Calculated properties

EuNi$_5$As$_3$ (space group Cmcm, no. 63) was studied in r2SCAN, where its formation energy from the elements equals -0.58 eV/atom.

Cu$_3$MnCr$_4$O$_{12}$ (space group Im$\bar{3}$, no. 204) was studied in r2SCAN, where its formation energy from the elements equals -1.69 eV/atom.

Within PBE, RbIF$_6$ (space group P6$_3$mc, no. 186) is found to have a formation energy from the elements of -1.92 eV/atom.

Within PBE, Tl$_2$WO$_4$ (thallium(I) tungstate) (space group C2, no. 5) is found to have a formation energy from the elements of -1.66 eV/atom. In the lab, Tl2WO4 (phase not stated) shows a formation enthalpy of -1.716 eV/atom (298 K).

Within r2SCAN, TbAu4Cd3 (space group Im-3m, no. 229) is found to have a formation energy from the elements of -0.36 eV/atom.

CsBaMoF$_6$ (space group F$\bar{4}$3m, no. 216) was studied in r2SCAN+U, where its formation energy from the elements equals -3.31 eV/atom.

Within r2SCAN+rVV10, KBe$_2$(BO$_3$)F$_2$ (potassium beryllium fluoroborate) (space group R32, no. 155) is found to have a formation energy from the elements of -3.07 eV/atom.

K$_2$ZrF$_6$ (potassium fluorozirconate) (space group I4/mmm, no. 139) was studied in HSE06, where its formation energy from the elements equals -3.52 eV/atom.

LiTi$_4$O$_5$ (space group I4/m, no. 87) was studied in r2SCAN, where its formation energy from the elements equals -2.73 eV/atom.

Within PBE, Rb$_3$TaSe$_4$ (space group R3c, no. 161) is found to have a formation energy from the elements of -1.14 eV/atom.

Cs$_4$TiS$_4$ (space group P$\bar{4}$3m, no. 215) was studied in PBE, where its formation energy from the elements equals -1.29 eV/atom.

TlHgOF (space group P21/m) was studied in r2SCAN+rVV10, where its formation energy from the elements equals -1.10 eV/atom.